Within BLYP, Sn<sub>2</sub>GeS<sub>3</sub> (Cm) (remark: doubtful: it relaxed to a cell whose proportions differ from the given one's by over 8%) is found to have a volume of 28 Å³/atom.
Within SCAN, Mg<sub>5</sub>SeTe<sub>4</sub> (I-4m2) (-3% biaxial strain parallel to (001)) is found to have a volume of 31 Å³/atom.